Computed values

formula	space group	case	method	remark	result
quartz (SiO2)	P3221	(Hf_Si–Al_Si) defect complex, charge 0, C1 symmetry, local vibrational mode: the only one, mostly of atoms other than the defect's Al, in a phonon gap	r2SCAN	-	squared amplitude of the normalised mass-weighted eigenvector on one O atom at a distance of 1.75 Å from the defect Al 0.63; fraction of the mode's kinetic energy on a nearby Si atom 0.20; mode kinetic energy fraction on the defect Al 0.06
amorphous In-Ga-Zn-O (In:Ga:Zn = 3:2:1)	-	O atom (bonded to 2 In and 1 Ga; to 3 In without the defect; 2.44 Å from the defect) at interstitial H (charge -1; as H on metal; nearest metals In at 1.8 Å, In at 1.9 Å, Zn at 3.0 Å, In at 3.2 Å and Ga at 3.2 Å)	r2SCAN	such values missed their lab check; a learned potential made the glass; usually not the lowest form at this charge; includes a lasting rearrangement of the glass	C_Q(¹⁷O) 5.60 MHz; quadrupolar asymmetry 0.13
gas-phase reaction Mo(CO)5 + C6H5OH → MoH(OC6H5)(CO)5	-	second reactant: a molecular model of a phenolic hydroxyl; surface modeled: an oxidised carbon mask, or a resist	ωB97X-D3(BJ)	the path may end in a higher isomer of the product	r(H···O) in the product (cleaved bond) 3.64 Å; Mayer bond order (MBO) of the cleaved H–O bond in the product 0.02
the aqueous cleavage of the In-N bond of In(NH2)2(NH3)-NHIn(NH2)2(NH3) (a cluster model of InN) by OH⁻	-	3 further explicit waters, etchant at 1 mol/L, hydrolysis	ωB97M-V/C-PCM//B3LYP-D4	this method missed its lab check; the change with temperature is unreliable; the metal has fewer neighbors than in many solids, so may react far more easily than its film; the metal may hold too few waters; ωB97M-V's barriers on metals are below measured ones; forms with a further bridge, which can be much lower, were left out	lg(k/s⁻¹) per bond from Eyring theory at 80 °C and c(etchant) = 1 mol/L 6.6
Al	Fm-3m	random distribution of Mo on the Al sublattice, 5.8 per 100 lattice sites	LDA on PBEsol geometries	-	Fermi-level DOS per atom 0.41 states/(eV atom)
GaN	-	(V_Ga–Be_Ga) defect complex, net spin 2 μB at charge 0 and 3 μB at charge -1	DD-r²SCAN	the same atoms are lower as another defect; may be a broken-symmetry spin state; the spin is unsure; the carrier changes its orbital on the way; from an extrapolated curve; such barriers missed their lab check, and real ones can be far lower	classical barrier for hole capture at charge state -1 (configuration-coordinate diagram) 0.24 eV
MoP	P-6m2	freestanding 1.11 nm (0001) film, 7 atomic layers, both faces Mo-terminated, with 5.5 Cl atoms/nm² adsorbed in an ordered layer on the top face, 300 K, current along [1-100]	PBEsol + non-self-consistent spin-orbit coupling on rescaled r²SCAN geometries	not checked against measurements; the adsorbed atoms are so close that they probably repel and overlap	width-normalized ballistic conductance at ΔE_F = -0.2 eV 10.2 G₀/nm; width-normalized ballistic conductance at ΔE_F = -0.1 eV 10.5 G₀/nm; width-normalized ballistic conductance at ΔE_F = +0.1 eV 8.61 G₀/nm; width-normalized ballistic conductance at ΔE_F = +0.2 eV 8.48 G₀/nm
gaseous CClI	-	name: chloroiodomethylene	binary-encounter-Bethe (BEB) theory on G0W0 levels//ωB97X-D3(BJ)	not checked against measurements	total electron impact ionisation cross-section at 70 eV 10.7 Å²; total electron impact ionisation cross-section at 100 eV 10.0 Å²; total electron impact ionisation cross-section at 200 eV 7.49 Å²; total electron impact ionisation cross-section at 500 eV 4.20 Å²; total electron impact ionisation cross-section at 1000 eV 2.50 Å²
β-phase Si3N4 (0001) surface with areal densities of 6.0 NH2/nm² and 6.0 NH/nm²	-	band of the skeletal bend at C bonded to O and Ru (mixed with the skeletal bend at Ru bonded to six C and N; 2 modes per cell) at the reacting site after the step Ru(dmbd)(CO)3 → Ru(dmbd)(CO)2* + CO (dmbd = 2,3-dimethylbutadiene), 1.5 nm² cell	rev-vdW-DF2	such values missed their lab check in r2SCAN+rVV10; the product may have lower forms; less sure, as it couples to atoms that were held	intensity-weighted band center in the harmonic approximation 462 1/cm
InAl3P4	P-43m	vanadium on the aluminum site, an ordered alloy	HSE06	this method missed its lab check	highest stable charge state 1 e; q_min (lowest stable charge state) -1 e
shorted thin-film capacitor of wurtzite-structured Ga0.67Sc0.33N(0001) with Si-terminated CoSi2(111) as top and bottom electrodes	-	8 cation planes thick, ordered alloy with zigzag chains of the rarer cation, fluorite-type CoSi2 strained to fit the film, abrupt single-domain model	PBEsol on r²SCAN+rVV10 geometries	not checked against measurements	electric field across the film thickness (negative when opposing the polarisation) 3.1 MV/cm
4H-SiC	P63mc	N on C's site next to a vacancy of Si, on the hexagonal site of C and the quasi-cubic site of Si, net spin 2 μB at charge -1 and 1 μB at charge -2	HISS	such values missed their lab check	E(q = -1, R_eq of q = -2) − E(q = -1, R_eq of q = -1) 0.40 eV; Huang–Rhys factor for lattice relaxation after the charge-state change -2 → -1, evaluated in charge state -1 5.4; effective phonon energy ħΩ in charge state -1, along the -1/-2 configuration coordinate 67 meV; E(q = -2, R_eq of q = -1) − E(q = -2, R_eq of q = -2) 0.43 eV; Huang–Rhys factor for lattice relaxation after the charge-state change -1 → -2, evaluated in charge state -2 5.5; effective phonon energy ħΩ in charge state -2, along the -1/-2 configuration coordinate 70 meV
wurtzite AlN	P63mc	B on Al's site next to S on N's site, charge +1, Cs symmetry, atom: the defect's B, with 3 N and 1 S as neighbours	r2SCAN	-	largest principal self-force constant with all other atoms frozen 18.6 eV/Å²; on-site IFC (intermediate axis, other atoms fixed) 18.6 eV/Å²; lowest eigenvalue of the single-atom Hessian (all other atoms frozen) 15.1 eV/Å²
Pca2₁ HfO2 with 6.25% Gd on cation sites, compensated by vacancies on 1.56% of O sites	-	(001) film at +1% biaxial strain, one quasi-random Hf30Gd2O63 cell, lowest unconstrained path found for polarization reversal in 32 formula units	r²SCAN+rVV10	not checked against measurements; the path passes a structure below both polar states	energy barrier to polarisation reversal, ΔE_b 23.1 meV per formula unit
the reaction Ir(acac)(CO)2* → Ir(acac)(CO)* + CO* on Ir(211) precovered with 7.7 NH per nm²	-	1.82 nm² cell, acac: acetylacetonate	rev-vdW-DF2	this method missed its lab check on clean surfaces' barriers; the barrier may be far too high, as the path may not begin at the reactant's lowest pose; the surface itself rearranges; the layer rearranges into a higher form than its reference, and a lower one may exist	energy of the activated complex relative to the reactant in the gas phase -1.49 eV; coverage-induced shift of the transition-state energy from its clean-surface value, both relative to the gas phase 2.85 eV
gaseous ZrH(iPr)3	-	name: hydridotriisopropylzirconium	binary-encounter-Bethe (BEB) theory on Hartree-Fock orbitals with an ωB97M-V threshold	not checked against measurements	total electron impact ionisation cross-section at 50 eV 28.5 Å²; total electron impact ionisation cross-section at 70 eV 30.0 Å²; total electron impact ionisation cross-section at 100 eV 29.0 Å²; total electron impact ionisation cross-section at 200 eV 22.7 Å²; total electron impact ionisation cross-section at 500 eV 13.2 Å²; total electron impact ionisation cross-section at 1000 eV 7.98 Å²